Computed values

1. 15R-ZnS: HSE06 computed band gap 3.5 eV; vs measured: ZnS (sphalerite, F-43m): band gap 3.8 eV (p-type)
2. Sr2Pd4As3 (space group I-4m2): r2SCAN+rVV10 density of states within about 0.2 eV of the Fermi level 0.403 states/eV per atom